Computed values

## InAl$_{4}$P$_{2}$As$_{3}$ (space group No. 44), Cd substitutional on Al (site 1 of 4), 1/12 substitution
DFT-r2SCAN results
lattice constant a: 4.002 Å
lattice constant b: 4.033 Å
lattice constant c: 28.76 Å
mean distance from the doped site to its 4 nearest neighbours: 2.581 Å
change in volume per atom: 1.337 %